First-principles data

α-cristobalite SiO2(101) at a hydroxyl coverage of 4.9 nm⁻² (one OH per silanol Si), reaction O-H* + Ti(OtBu)4 → O-Ti(OtBu)3* + tBuOH (first ligand exchange), 1.63 nm² cell | r²SCAN+rVV10 | TS bond length of the new H-O bond 1.12 angstrom | TS bond length of the new Ti-O bond 2.34 angstrom | saddle-point distance R(O···H) of the bond broken in the reaction 1.30 angstrom | saddle-point distance R(Ti···O) of the bond broken in the reaction 1.99 angstrom | lower limit of the transition-state imaginary vibrational frequency 290 cm-1
hydroxylated m-HfO2(-111), OH_t = 2.3 nm⁻² and OH_br = 2.3 nm⁻² (t = terminal, br = bridging), reaction O-H* + Cu(hfac)(vtms) → O-Cu(vtms)* + Hhfac (first ligand exchange; vtms = vinyltrimethylsilane), 1.31 nm² cell | r²SCAN+rVV10 | d(H–O) at the TS (bond formed) 0.98 angstrom | d(Cu–O) at the TS (bond formed) 1.85 angstrom | R(O-H) in the transition-state geometry, bond broken 2.45 angstrom | transition-state interatomic distance of the Cu–O bond broken in the reaction, smaller of two values 2.03 angstrom | R(Cu-O) in the transition-state geometry, longer of the two bonds broken 2.64 angstrom | lower limit of the transition-state imaginary frequency 154 cm-1